DFT results

few-layer WS₂ (N = 3) in the AbA CaC AbA configuration (stacking written from the bottom layer up, anion sites capitalized, field-effect doping with two symmetric gates, 300 K electronic temperature, no relaxation upon doping) was studied in DFT-LDA (remark: not checked against measurements), where its proportion of carriers residing in layer 1 from the bottom for a total sheet hole density of 3×10¹³ cm⁻² equals 0.25, its proportion of carriers residing in layer 2 from the bottom for a total sheet hole density of 3×10¹³ cm⁻² equals 0.51, its proportion of carriers residing in layer 3 from the bottom for a total sheet hole density of 3×10¹³ cm⁻² equals 0.25, its proportion of carriers residing in layer 1 from the bottom for a total sheet hole density of 1×10¹³ cm⁻² equals 0.23, its proportion of carriers residing in layer 2 from the bottom for a total sheet hole density of 1×10¹³ cm⁻² equals 0.54 and its proportion of carriers residing in layer 3 from the bottom for a total sheet hole density of 1×10¹³ cm⁻² equals 0.23. Within r2SCAN+rVV10, an antiparallel WS₂-on-MoS₂ heterobilayer with AbA CbC stacking (stacking listed bottom to top, anions in uppercase, strained to a common in-plane lattice constant, symmetric dual-gate doping, electronic temperature 300 K, fixed atomic positions) (remark: not checked against measurements) is found to have a proportion of carriers residing in layer 1 from the bottom for a total sheet hole density of 3×10¹³ cm⁻² of 0.42, a proportion of carriers residing in layer 2 from the bottom for a total sheet hole density of 3×10¹³ cm⁻² of 0.58, a proportion of carriers residing in layer 1 from the bottom for a total sheet hole density of 1×10¹³ cm⁻² of 0.40, a proportion of carriers residing in layer 2 from the bottom for a total sheet hole density of 1×10¹³ cm⁻² of 0.60, a proportion of carriers residing in layer 1 from the bottom for a total sheet hole density of 0.3×10¹³ cm⁻² of 0.39 and a proportion of carriers residing in layer 2 from the bottom for a total sheet hole density of 0.3×10¹³ cm⁻² of 0.61. a parallel bilayer of WSe2 in AbA BcB stacking (sites lettered from the bottom, anions in capitals, doped by two symmetric gates, carriers at 300 K, atoms held fixed) was studied in rev-vdW-DF2 with spin-orbit coupling (remark: not checked against measurements), where its proportion of carriers residing in layer 1 from the bottom for a total sheet hole density of 3×10¹³ cm⁻² equals 0.42, its proportion of carriers residing in layer 2 from the bottom for a total sheet hole density of 3×10¹³ cm⁻² equals 0.58, its proportion of carriers residing in layer 1 from the bottom for a total sheet hole density of 1×10¹³ cm⁻² equals 0.32, its proportion of carriers residing in layer 2 from the bottom for a total sheet hole density of 1×10¹³ cm⁻² equals 0.68, its proportion of carriers residing in layer 1 from the bottom for a total sheet hole density of 0.3×10¹³ cm⁻² equals 0.20 and its proportion of carriers residing in layer 2 from the bottom for a total sheet hole density of 0.3×10¹³ cm⁻² equals 0.80. Within rev-vdW-DF2, a 3-layer stack of H-MoTe2 in AbA BcB CaC stacking (stacking written from the bottom layer up, anion sites capitalized, field-effect doping with two symmetric gates, 300 K electronic temperature, no relaxation upon doping) (remark: not checked against measurements) is found to have a proportion of carriers residing in layer 1 from the bottom for a total sheet hole density of 3×10¹³ cm⁻² of 0.20, a proportion of carriers residing in layer 2 from the bottom for a total sheet hole density of 3×10¹³ cm⁻² of 0.36, a proportion of carriers residing in layer 3 from the bottom for a total sheet hole density of 3×10¹³ cm⁻² of 0.44, a proportion of carriers residing in layer 1 from the bottom for a total sheet hole density of 1×10¹³ cm⁻² of 0.11, a proportion of carriers residing in layer 2 from the bottom for a total sheet hole density of 1×10¹³ cm⁻² of 0.43 and a proportion of carriers residing in layer 3 from the bottom for a total sheet hole density of 1×10¹³ cm⁻² of 0.46. rhombohedrally stacked 3L-InSe in the AbbA BccB CaaC configuration (stacking written from the bottom layer up, anion sites capitalized, field-effect doping with two symmetric gates, 300 K electronic temperature, no relaxation upon doping) was studied in rev-vdW-DF2 with spin-orbit coupling (remark: not checked against measurements), where its proportion of carriers residing in layer 1 from the bottom for a total sheet hole density of 3×10¹³ cm⁻² equals 0.29, its proportion of carriers residing in layer 2 from the bottom for a total sheet hole density of 3×10¹³ cm⁻² equals 0.42, its proportion of carriers residing in layer 3 from the bottom for a total sheet hole density of 3×10¹³ cm⁻² equals 0.29, its proportion of carriers residing in layer 1 from the bottom for a total sheet hole density of 1×10¹³ cm⁻² equals 0.27, its proportion of carriers residing in layer 2 from the bottom for a total sheet hole density of 1×10¹³ cm⁻² equals 0.45 and its proportion of carriers residing in layer 3 from the bottom for a total sheet hole density of 1×10¹³ cm⁻² equals 0.27. few-layer MoSe₂ (N = 3) in the AbA CaC AbA configuration (stacking written from the bottom layer up, anion sites capitalized, field-effect doping with two symmetric gates, 300 K electronic temperature, no relaxation upon doping) was studied in r2SCAN+rVV10 (remark: not checked against measurements), where its proportion of carriers residing in layer 1 from the bottom for a total sheet hole density of 3×10¹³ cm⁻² equals 0.25, its proportion of carriers residing in layer 2 from the bottom for a total sheet hole density of 3×10¹³ cm⁻² equals 0.49, its proportion of carriers residing in layer 3 from the bottom for a total sheet hole density of 3×10¹³ cm⁻² equals 0.25, its proportion of carriers residing in layer 1 from the bottom for a total sheet hole density of 1×10¹³ cm⁻² equals 0.23, its proportion of carriers residing in layer 2 from the bottom for a total sheet hole density of 1×10¹³ cm⁻² equals 0.54 and its proportion of carriers residing in layer 3 from the bottom for a total sheet hole density of 1×10¹³ cm⁻² equals 0.23. Within r2SCAN+rVV10, α-In₂Se₃-structured bilayer In₂S₃ with cation coordination 4-6-6-4 and site sequence AbBcA BaCcB from bottom to top (stacking written from the bottom layer up, anion sites capitalized, field-effect doping with two symmetric gates, 300 K electronic temperature, no relaxation upon doping) (remark: not checked against measurements) is found to have a proportion of carriers residing in layer 1 from the bottom for a total sheet hole density of 3×10¹³ cm⁻² of 0.50, a proportion of carriers residing in layer 2 from the bottom for a total sheet hole density of 3×10¹³ cm⁻² of 0.50, a proportion of carriers residing in layer 1 from the bottom for a total sheet hole density of 1×10¹³ cm⁻² of 0.50, a proportion of carriers residing in layer 2 from the bottom for a total sheet hole density of 1×10¹³ cm⁻² of 0.50, a proportion of carriers residing in layer 1 from the bottom for a total sheet hole density of 0.3×10¹³ cm⁻² of 0.50 and a proportion of carriers residing in layer 2 from the bottom for a total sheet hole density of 0.3×10¹³ cm⁻² of 0.50. a 3-layer stack of BN in Ab Bc Ab stacking (stacking written from the bottom layer up, anion sites capitalized, field-effect doping with two symmetric gates, 300 K electronic temperature, no relaxation upon doping) was studied in r2SCAN+rVV10 (remark: not checked against measurements), where its proportion of carriers residing in layer 1 from the bottom for a total sheet hole density of 3×10¹³ cm⁻² equals 0.46, its proportion of carriers residing in layer 2 from the bottom for a total sheet hole density of 3×10¹³ cm⁻² equals 0.07, its proportion of carriers residing in layer 3 from the bottom for a total sheet hole density of 3×10¹³ cm⁻² equals 0.46, its proportion of carriers residing in layer 1 from the bottom for a total sheet hole density of 1×10¹³ cm⁻² equals 0.46, its proportion of carriers residing in layer 2 from the bottom for a total sheet hole density of 1×10¹³ cm⁻² equals 0.08 and its proportion of carriers residing in layer 3 from the bottom for a total sheet hole density of 1×10¹³ cm⁻² equals 0.46. 3L-MoS₂ in the AbA/BcB/CaC configuration (stacking written from the bottom layer up, anion sites capitalized, field-effect doping with two symmetric gates, 300 K electronic temperature, no relaxation upon doping) was studied in rev-vdW-DF2 with spin-orbit coupling (remark: not checked against measurements), where its proportion of carriers residing in layer 1 from the bottom for a total sheet hole density of 3×10¹³ cm⁻² equals 0.18, its proportion of carriers residing in layer 2 from the bottom for a total sheet hole density of 3×10¹³ cm⁻² equals 0.52, its proportion of carriers residing in layer 3 from the bottom for a total sheet hole density of 3×10¹³ cm⁻² equals 0.29, its proportion of carriers residing in layer 1 from the bottom for a total sheet hole density of 1×10¹³ cm⁻² equals 0.16, its proportion of carriers residing in layer 2 from the bottom for a total sheet hole density of 1×10¹³ cm⁻² equals 0.56 and its proportion of carriers residing in layer 3 from the bottom for a total sheet hole density of 1×10¹³ cm⁻² equals 0.28. an AbA-BaB-stacked antiparallel bilayer with MoSe₂ on top of WSe₂ (stacking listed bottom to top, anions in uppercase, strained to a common in-plane lattice constant, symmetric dual-gate doping, electronic temperature 300 K, fixed atomic positions) was studied in rev-vdW-DF2 (remark: not checked against measurements), where its proportion of carriers residing in layer 1 from the bottom for a total sheet hole density of 3×10¹³ cm⁻² equals 0.60, its proportion of carriers residing in layer 2 from the bottom for a total sheet hole density of 3×10¹³ cm⁻² equals 0.40, its proportion of carriers residing in layer 1 from the bottom for a total sheet hole density of 1×10¹³ cm⁻² equals 0.61, its proportion of carriers residing in layer 2 from the bottom for a total sheet hole density of 1×10¹³ cm⁻² equals 0.39, its proportion of carriers residing in layer 1 from the bottom for a total sheet hole density of 0.3×10¹³ cm⁻² equals 0.61 and its proportion of carriers residing in layer 2 from the bottom for a total sheet hole density of 0.3×10¹³ cm⁻² equals 0.39. Within rev-vdW-DF2 with spin-orbit coupling, a bilayer of MoSSe (Se-Mo-S from the bottom) on MoSSe (S-Mo-Se from the bottom) in AbA BcB stacking (sites lettered from the bottom, anions in capitals, doped by two symmetric gates, carriers at 300 K, atoms held fixed) (remark: not checked against measurements) is found to have a proportion of carriers residing in layer 1 from the bottom for a total sheet hole density of 3×10¹³ cm⁻² of 0.46, a proportion of carriers residing in layer 2 from the bottom for a total sheet hole density of 3×10¹³ cm⁻² of 0.54, a proportion of carriers residing in layer 1 from the bottom for a total sheet hole density of 1×10¹³ cm⁻² of 0.45, a proportion of carriers residing in layer 2 from the bottom for a total sheet hole density of 1×10¹³ cm⁻² of 0.55, a proportion of carriers residing in layer 1 from the bottom for a total sheet hole density of 0.3×10¹³ cm⁻² of 0.44 and a proportion of carriers residing in layer 2 from the bottom for a total sheet hole density of 0.3×10¹³ cm⁻² of 0.56. bilayer GaS (parallel, AbbA BccB stacking) (stacking written from the bottom layer up, anion sites capitalized, field-effect doping with two symmetric gates, 300 K electronic temperature, no relaxation upon doping) was studied in rev-vdW-DF2 with spin-orbit coupling (remark: not checked against measurements), where its proportion of carriers residing in layer 1 from the bottom for a total sheet hole density of 3×10¹³ cm⁻² equals 0.49, its proportion of carriers residing in layer 2 from the bottom for a total sheet hole density of 3×10¹³ cm⁻² equals 0.51, its proportion of carriers residing in layer 1 from the bottom for a total sheet hole density of 1×10¹³ cm⁻² equals 0.49, its proportion of carriers residing in layer 2 from the bottom for a total sheet hole density of 1×10¹³ cm⁻² equals 0.51, its proportion of carriers residing in layer 1 from the bottom for a total sheet hole density of 0.3×10¹³ cm⁻² equals 0.49 and its proportion of carriers residing in layer 2 from the bottom for a total sheet hole density of 0.3×10¹³ cm⁻² equals 0.51. Within DFT-LDA, a 3R-like WSi₂N₄ homobilayer with the stacking sequence AbBcBbA BcCaCcB (stacking written from the bottom layer up, anion sites capitalized, field-effect doping with two symmetric gates, 300 K electronic temperature, no relaxation upon doping) (remark: not checked against measurements) is found to have a proportion of carriers residing in layer 1 from the bottom for a total sheet hole density of 3×10¹³ cm⁻² of 0.60, a proportion of carriers residing in layer 2 from the bottom for a total sheet hole density of 3×10¹³ cm⁻² of 0.40, a proportion of carriers residing in layer 1 from the bottom for a total sheet hole density of 1×10¹³ cm⁻² of 0.74, a proportion of carriers residing in layer 2 from the bottom for a total sheet hole density of 1×10¹³ cm⁻² of 0.26, a proportion of carriers residing in layer 1 from the bottom for a total sheet hole density of 0.3×10¹³ cm⁻² of 0.87 and a proportion of carriers residing in layer 2 from the bottom for a total sheet hole density of 0.3×10¹³ cm⁻² of 0.13. Within r2SCAN+rVV10, a van der Waals stack of two oppositely oriented PtS₂ monolayers in the AbC AcB arrangement (stacking written from the bottom layer up, anion sites capitalized, field-effect doping with two symmetric gates, 300 K electronic temperature, no relaxation upon doping) (remark: not checked against measurements) is found to have a proportion of carriers residing in layer 1 from the bottom for a total sheet hole density of 3×10¹³ cm⁻² of 0.54, a proportion of carriers residing in layer 2 from the bottom for a total sheet hole density of 3×10¹³ cm⁻² of 0.46, a proportion of carriers residing in layer 1 from the bottom for a total sheet hole density of 1×10¹³ cm⁻² of 0.54, a proportion of carriers residing in layer 2 from the bottom for a total sheet hole density of 1×10¹³ cm⁻² of 0.46, a proportion of carriers residing in layer 1 from the bottom for a total sheet hole density of 0.3×10¹³ cm⁻² of 0.54 and a proportion of carriers residing in layer 2 from the bottom for a total sheet hole density of 0.3×10¹³ cm⁻² of 0.46. Within r2SCAN+rVV10, 2L WSSe (SeWS–SWSe, AbA BcB stacking) (stacking written from the bottom layer up, anion sites capitalized, field-effect doping with two symmetric gates, 300 K electronic temperature, no relaxation upon doping) (remark: not checked against measurements) is found to have a proportion of carriers residing in layer 1 from the bottom for a total sheet hole density of 3×10¹³ cm⁻² of 0.47, a proportion of carriers residing in layer 2 from the bottom for a total sheet hole density of 3×10¹³ cm⁻² of 0.53, a proportion of carriers residing in layer 1 from the bottom for a total sheet hole density of 1×10¹³ cm⁻² of 0.47, a proportion of carriers residing in layer 2 from the bottom for a total sheet hole density of 1×10¹³ cm⁻² of 0.53, a proportion of carriers residing in layer 1 from the bottom for a total sheet hole density of 0.3×10¹³ cm⁻² of 0.47 and a proportion of carriers residing in layer 2 from the bottom for a total sheet hole density of 0.3×10¹³ cm⁻² of 0.53.